First-principles data

compound; symmetry; method; result
triclinic C16H16N2O10Zn; P1, #1; hybrid DFT (HSE06); "calculated minimum direct band gap 4.11 eV; calculated SOC-corrected band gap 4.01 eV"
Ag3PO4; I-42m; DFT (r2SCAN); calculated minimum direct band gap 1.09 eV